First-principles data

[rev-vdW-DF2] Ir(EtCp)(cod) adsorbed on Ir(211) precovered with 1.1 (EtCp) per nm², 1.82 nm² cell, cod: 1,5-cyclooctadiene (remark: the layer rearranges into a higher form than its reference, and a lower one may exist; an adsorbate's ring lies on the surface, and has nearly left its metal; the search may have missed a lower arrangement of the layer): shortest bond from adsorbate Ir to surface Ir = 2.70 Å, shortest bond from adsorbate C to surface Ir = 2.06 Å, longest C-C bond length within the adsorbate = 1.54 Å, longest Ir-C bond length within the adsorbate = 2.21 Å